Calculated properties

We ran r2SCAN+rVV10 on LaSrAsO (Pmc2₁, orthorhombic) and found that its volume per atom is 27.3 Å^3/atom.